We ran HSE06 on r2SCAN geometries on an O atom (bonded to 2 In and 2 Zn; 3.30 Å from the defect) at an O vacancy (charge 0; the missing O was bonded to 2 In and 2 Zn; nearest metals In at 1.5 Å, Zn at 1.9 Å, Zn at 2.4 Å, In at 2.5 Å and Zn at 2.9 Å) in amorphous InZnO_x (In/Zn = 1/2) (remark: such values missed their lab check; a learned potential made the glass; includes a lasting rearrangement of the glass) and found that its C_Q(¹⁷O) is 2.12 MHz.

We ran LAK on r2SCAN geometries on an O atom (bonded to 1 In and 2 Ga; 3.70 Å from the defect) at interstitial H (charge -1; as H on metal; nearest metals Ga at 1.7 Å, Ga at 1.8 Å, Ga at 2.7 Å, Ga at 2.9 Å and Zn at 3.2 Å) in amorphous In-Ga-Zn oxide (In:Ga:Zn = 1:4:1) (remark: such values missed their lab check; a learned potential made the glass; usually not the lowest form at this charge) and found that its C_Q(¹⁷O) is 5.46 MHz.

We ran r²SCAN on an O atom (bonded to 3 In and 1 Zn; 2.65 Å from the defect) at an O vacancy holding two H (charge 0; as two H on metals; the missing O was bonded to 3 In; nearest metals In at 2.1 Å, In at 2.2 Å, In at 2.2 Å, In at 3.0 Å and In at 3.4 Å) in amorphous multicomponent oxide with In, Ga and Zn cations in a mole ratio of 4:1:1 (remark: such values missed their lab check; a learned potential made the glass) and found that its C_Q(¹⁷O) is -1.40 MHz and its quadrupolar asymmetry parameter η_Q is 0.60.

When an O atom (neighbours In at 2.09 Å (which has 5 O), In at 2.14 Å (5 O), Zn at 2.21 Å (4 O), In at 2.21 Å (5 O); 2.48 Å from the defect) at an O vacancy with one H 2.9 Å away (charge -1; as H on metal; the missing O was bonded to 2 In, 1 Ga and 1 Zn; the metals nearest to the vacant site are Ga at 1.4 Å, In at 2.0 Å, In at 2.2 Å, Zn at 2.4 Å and Ga at 3.2 Å) in amorphous multicomponent oxide with In, Ga and Zn cations in a mole ratio of 3:1:1 is calculated with LAK on r2SCAN geometries (remark: such values missed their lab check; a learned potential made the glass; the structure isn't a minimum in HSE06; it may ionize in a larger cell; metals trap two of the electrons, and in HSE06 such forms are almost never as stable as charge +1), the C_Q(¹⁷O) is 3.05 MHz and the quadrupolar asymmetry parameter η_Q is 0.60.

We ran HSE06 on r2SCAN geometries on an O atom (bonded to 2 In, 1 Ga and 1 Zn; 2.73 Å from the defect) at an O vacancy holding one H (charge +1; as H on metal; the missing O was bonded to 4 In; nearest metals In at 2.1 Å, In at 2.2 Å, In at 2.4 Å, In at 2.7 Å and Zn at 3.0 Å) in amorphous multicomponent oxide with In, Ga and Zn cations in a mole ratio of 2:1:3 (remark: such values missed their lab check; a learned potential made the glass) and found that its C_Q(¹⁷O) is 2.91 MHz.

We ran r²SCAN on an O atom (bonded to 3 In; 3.80 Å from the defect) at an O vacancy (charge +2; the missing O was bonded to 4 In; nearest metals In at 2.2 Å, In at 2.6 Å, In at 2.7 Å, In at 2.8 Å and In at 3.6 Å) in a-In2O3 (remark: such values missed their lab check; a learned potential made the glass; includes a lasting rearrangement of the glass; the sign means little, as η is near 1) and found that its C_Q(¹⁷O) is 4.12 MHz and its quadrupolar asymmetry parameter η_Q is 0.91.

When an O atom (bonded to 1 In and 2 Ga; 2.80 Å from the defect) at an O vacancy with one H 2.2 Å away (charge -1; as H on metal; the missing O was bonded to 2 In and 1 Zn; the metals nearest to the vacant site are Zn at 1.7 Å, In at 2.0 Å, In at 2.4 Å, Zn at 2.9 Å and Ga at 3.5 Å) in amorphous multicomponent oxide with In, Ga and Zn cations in a mole ratio of 2:1:2 is calculated with r²SCAN (remark: such values missed their lab check; a learned potential made the glass; metals trap two of the electrons, and in HSE06 such forms are almost never as stable as charge +1), the C_Q(¹⁷O) is 5.42 MHz and the quadrupolar asymmetry parameter η_Q is 0.39.

When an O atom (bonded to 2 In and 1 Ga at 1.80 to 2.21 Å) in amorphous multicomponent oxide with In, Ga and Zn cations in a mole ratio of 2:3:1 (no defects, quench #6) is calculated with r²SCAN (remark: such values missed their lab check; a learned potential made the glass), the C_Q(¹⁷O) is 5.09 MHz and the quadrupolar asymmetry parameter η_Q is 0.38.

When an O atom (bonded to 1 In, 1 Ga and 2 Zn; 3.68 Å from the defect) at an O vacancy holding one H (charge -1; as H on metal; the missing O was bonded to 1 In, 1 Ga and 2 Zn; nearest metals Zn at 1.3 Å, Ga at 1.9 Å, Zn at 1.9 Å, In at 2.6 Å and Ga at 3.2 Å) in amorphous InGaZnO4 quenched at 3 K/ps is calculated with LAK on r2SCAN geometries (remark: such values missed their lab check; a learned potential made the glass; it may ionize in a larger cell; metals trap two of the electrons, and in HSE06 such forms are almost never as stable as charge +1), the C_Q(¹⁷O) is -3.68 MHz.

When an O atom (bonded to 2 In and 2 Ga at 1.84 to 2.36 Å) in amorphous InGaO_x (In/Ga = 3/1) (no defects, quench #6) is calculated with r²SCAN (remark: such values missed their lab check; a learned potential made the glass), the C_Q(¹⁷O) is -2.61 MHz and the quadrupolar asymmetry parameter η_Q is 0.65.

When an O atom (bonded to 2 In and 2 Zn; 3.41 Å from the defect) at interstitial H (charge +1; as a hydroxyl; nearest metals Zn at 2.4 Å, Ga at 2.5 Å, In at 2.7 Å, In at 2.7 Å and In at 3.0 Å) in amorphous multicomponent oxide with In, Ga and Zn cations in a mole ratio of 5:1:6 is calculated with HSE06 on r2SCAN geometries (remark: such values missed their lab check; a learned potential made the glass; includes a lasting rearrangement of the glass; the sign means little, as η is near 1), the C_Q(¹⁷O) is -0.75 MHz.

When an O atom (bonded to 4 Zn; 3.80 Å from the defect) at interstitial H (charge -1; as a hydroxyl; nearest metals Zn at 2.4 Å, Zn at 2.5 Å, Zn at 2.6 Å, Zn at 2.6 Å and Ga at 3.2 Å) in amorphous GaZnO_x (Ga/Zn = 1/2) is calculated with HSE06 on r2SCAN geometries (remark: such values missed their lab check; a learned potential made the glass; metals trap two of the electrons, and in HSE06 such forms are almost never as stable as charge +1; includes a lasting rearrangement of the glass), the C_Q(¹⁷O) is 4.34 MHz.

We ran HSE06 on r2SCAN geometries on an O atom (bonded to 2 In and 1 Ga; 2.72 Å from the defect) at an O vacancy holding one H (charge +1; as H on metal; the missing O was bonded to 1 In and 2 Ga; nearest metals Ga at 1.8 Å, Ga at 1.9 Å, In at 2.1 Å, Ga at 3.0 Å and Ga at 3.3 Å) in amorphous InGaO_x (In/Ga = 1/2) (remark: such values missed their lab check; a learned potential made the glass) and found that its C_Q(¹⁷O) is 4.90 MHz.

We ran r²SCAN on an O atom (bonded to 3 Ga; 3.28 Å from the defect) at an O vacancy (charge 0; the missing O was bonded to 3 Ga; nearest metals Ga at 1.5 Å, Ga at 1.5 Å, Ga at 2.0 Å, Ga at 3.2 Å and Zn at 3.3 Å) in amorphous GaZnO_x (Ga/Zn = 5/1) (remark: such values missed their lab check; a learned potential made the glass) and found that its C_Q(¹⁷O) is 5.06 MHz and its quadrupolar asymmetry parameter η_Q is 0.57.

We ran LAK on r2SCAN geometries on an O atom (bonded to 2 In and 2 Ga; 3.35 Å from the defect) at an O vacancy (charge +2; the missing O was bonded to 2 In and 1 Ga; nearest metals Ga at 2.6 Å, In at 2.6 Å, In at 2.8 Å, In at 3.2 Å and In at 3.4 Å) in amorphous In-Ga oxide (In:Ga = 2:1) (remark: such values missed their lab check; a learned potential made the glass; includes a lasting rearrangement of the glass) and found that its C_Q(¹⁷O) is 2.52 MHz.

We ran HSE06 on r2SCAN geometries on an O atom (bonded to 3 In at 2.08 to 2.14 Å) in amorphous InZnO_x (In/Zn = 5/1) (no defects, quench #5) (remark: such values missed their lab check; a learned potential made the glass; the sign means little, as η is near 1) and found that its C_Q(¹⁷O) is 4.54 MHz.

When an O atom (bonded to 3 Ga; to 1 In and 3 Ga without the defect; 2.58 Å from the defect) at interstitial H (charge -1; as a hydroxyl; nearest metals Ga at 2.3 Å, Ga at 2.6 Å, In at 2.7 Å, Ga at 2.8 Å and Ga at 3.1 Å) in amorphous InGaO_x (In/Ga = 1/5) is calculated with LAK on r2SCAN geometries (remark: such values missed their lab check; a learned potential made the glass; metals trap two of the electrons, and in HSE06 such forms are almost never as stable as charge +1), the C_Q(¹⁷O) is 4.63 MHz.

When an O atom (bonded to 2 In and 1 Ga; 2.91 Å from the defect) at an O vacancy (charge 0; the missing O was bonded to 1 In and 2 Ga; nearest metals Ga at 1.4 Å, Ga at 1.5 Å, In at 3.3 Å, In at 3.4 Å and Ga at 3.5 Å) in amorphous In-Ga-Zn oxide (In:Ga:Zn = 1:2:1) is calculated with HSE06 on r2SCAN geometries (remark: such values missed their lab check; a learned potential made the glass; includes a lasting rearrangement of the glass), the C_Q(¹⁷O) is 6.18 MHz.

We ran r²SCAN on an O atom (bonded to 2 In and 2 Zn; to 1 In and 2 Zn without the defect; 3.90 Å from the defect) at an O vacancy holding two H (charge +2; as one H on metal and a hydroxyl; the missing O was bonded to 1 In and 3 Zn; nearest metals In at 1.9 Å, Zn at 2.2 Å, Zn at 2.2 Å, Zn at 2.3 Å and In at 3.3 Å) in amorphous InZnO_x (In/Zn = 1/3) (remark: such values missed their lab check; a learned potential made the glass) and found that its C_Q(¹⁷O) is -1.93 MHz and its quadrupolar asymmetry parameter η_Q is 0.42.

When an O atom (bonded to 3 In and 1 Zn; 3.49 Å from the defect) at interstitial H (charge -1; as a hydroxyl; nearest metals In at 2.5 Å, In at 2.5 Å, In at 2.7 Å, Zn at 2.8 Å and In at 2.9 Å) in amorphous InZnO_x (In/Zn = 1/1) is calculated with HSE06 on r2SCAN geometries (remark: such values missed their lab check; a learned potential made the glass; it may ionize in a larger cell; metals trap two of the electrons, and in HSE06 such forms are almost never as stable as charge +1), the C_Q(¹⁷O) is 2.02 MHz.

We ran HSE06 on r2SCAN geometries on an O atom (bonded to 1 Ga and 2 Zn; 3.75 Å from the defect) at an O vacancy with one H 4.8 Å away (charge -1; as H on metal; the missing O was bonded to 1 In and 2 Zn; the metals nearest to the vacant site are In at 1.4 Å, Zn at 2.0 Å, Zn at 2.5 Å, Zn at 3.1 Å and Zn at 3.3 Å) in amorphous multicomponent oxide with In, Ga and Zn cations in a mole ratio of 1:1:2 (remark: such values missed their lab check; a learned potential made the glass; metals trap two of the electrons, and in HSE06 such forms are almost never as stable as charge +1) and found that its C_Q(¹⁷O) is 5.14 MHz.

When an O atom (bonded to 1 In and 3 Zn; 2.62 Å from the defect) (the lower in coupling of 2 such) at an O vacancy with one H 2.7 Å away (charge -1; as H on metal; the missing O was bonded to 4 Zn; the metals nearest to the vacant site are Zn at 1.6 Å, Zn at 1.7 Å, Zn at 1.7 Å, Zn at 2.8 Å and Zn at 3.1 Å) in amorphous InZnO_x (In/Zn = 1/5) is calculated with r²SCAN (remark: such values missed their lab check; a learned potential made the glass; metals trap two of the electrons, and in HSE06 such forms are almost never as stable as charge +1), the C_Q(¹⁷O) is 1.05 MHz and the quadrupolar asymmetry parameter η_Q is 0.71.

When an O atom (bonded to 2 In and 1 Zn at 2.01 to 2.15 Å) in amorphous InZnO_x (In/Zn = 2/1) (no defects, quench #6) is calculated with r²SCAN (remark: such values missed their lab check; a learned potential made the glass), the C_Q(¹⁷O) is 5.06 MHz and the quadrupolar asymmetry parameter η_Q is 0.67.

When an O atom (of a hydroxyl; neighbours In at 2.17 Å (which has 6 O), In at 2.19 Å (6 O), In at 2.34 Å (5 O); H at 0.992 Å; 0.99 Å from the defect) at interstitial H (charge -1; as a hydroxyl; nearest metals In at 2.5 Å, In at 2.6 Å, Ga at 2.6 Å, In at 2.6 Å and In at 2.8 Å) in amorphous In-Ga-Zn oxide (In:Ga:Zn = 3:2:1) is calculated with LAK on r2SCAN geometries (remark: such values missed their lab check; a learned potential made the glass; it may ionize in a larger cell; metals trap two of the electrons, and in HSE06 such forms are almost never as stable as charge +1), the C_Q(¹⁷O) is -4.75 MHz and the quadrupolar asymmetry parameter η_Q is 0.41.

When an O atom (bonded to 3 Ga; 2.38 Å from the defect) at an O vacancy with one H 3.2 Å away (charge -1; as H on metal; the missing O was bonded to 1 In and 2 Ga; the metals nearest to the vacant site are In at 1.7 Å, Ga at 1.7 Å, Ga at 2.2 Å, Ga at 2.6 Å and Ga at 3.5 Å) in amorphous In-Ga oxide (In:Ga = 1:1) is calculated with LAK on r2SCAN geometries (remark: such values missed their lab check; a learned potential made the glass; metals trap two of the electrons, and in HSE06 such forms are almost never as stable as charge +1; includes a lasting rearrangement of the glass), the C_Q(¹⁷O) is 5.40 MHz.

We ran HSE06 on r2SCAN geometries on an O atom (bonded to 2 Ga and 1 Zn; 3.65 Å from the defect) at interstitial H (charge -1; as a hydroxyl; nearest metals Zn at 2.3 Å, Ga at 2.4 Å, Ga at 2.5 Å, Ga at 2.7 Å and Ga at 2.8 Å) in amorphous Ga-Zn oxide (Ga:Zn = 2:1) (remark: such values missed their lab check; a learned potential made the glass; metals trap two of the electrons; includes a lasting rearrangement of the glass) and found that its C_Q(¹⁷O) is 5.58 MHz.

We ran LAK on r2SCAN geometries on an O atom (bonded to 2 In and 2 Zn; 3.41 Å from the defect) at an O vacancy (charge +2; the missing O was bonded to 2 In and 2 Zn; nearest metals Zn at 1.8 Å, Zn at 2.0 Å, In at 2.4 Å, In at 2.4 Å and Ga at 3.1 Å) in amorphous multicomponent oxide with In, Ga and Zn cations in a mole ratio of 5:1:3 (remark: such values missed their lab check; a learned potential made the glass; includes a lasting rearrangement of the glass) and found that its C_Q(¹⁷O) is -2.03 MHz.

We ran HSE06 on r2SCAN geometries on an O atom (bonded to 3 Ga at 1.84 to 1.99 Å) in amorphous GaZnO_x (Ga/Zn = 1/1) (no defects, quench #7) (remark: such values missed their lab check; a learned potential made the glass) and found that its C_Q(¹⁷O) is 4.24 MHz.

We ran HSE06 on r2SCAN geometries on an O atom (bonded to 1 In, 1 Ga and 1 Zn; to 1 In, 1 Ga and 2 Zn without the defect; 3.20 Å from the defect) at an O vacancy with one H 3.7 Å away (charge -1; as H on metal; the missing O was bonded to 1 In, 1 Ga and 2 Zn; the metals nearest to the vacant site are Zn at 1.6 Å, In at 2.0 Å, In at 2.2 Å, Zn at 2.3 Å and Ga at 3.0 Å) in amorphous In-Ga-Zn oxide (In:Ga:Zn = 4:2:3) (remark: such values missed their lab check; a learned potential made the glass; it may ionize in a larger cell; metals trap two of the electrons, and in HSE06 such forms are almost never as stable as charge +1) and found that its C_Q(¹⁷O) is 3.46 MHz.

When an O atom (bonded to 1 In and 3 Zn; 2.50 Å from the defect) at an O vacancy holding one H (charge -1; as H on metal; the missing O was bonded to 1 In, 1 Ga and 1 Zn; nearest metals Zn at 1.5 Å, Ga at 1.8 Å, In at 2.0 Å, Ga at 2.7 Å and Zn at 3.5 Å) in amorphous multicomponent oxide with In, Ga and Zn cations in a mole ratio of 2:1:1 is calculated with LAK on r2SCAN geometries (remark: such values missed their lab check; a learned potential made the glass; the structure isn't a minimum in HSE06; it may ionize in a larger cell; metals trap two of the electrons, and in HSE06 such forms are almost never as stable as charge +1), the C_Q(¹⁷O) is -2.40 MHz.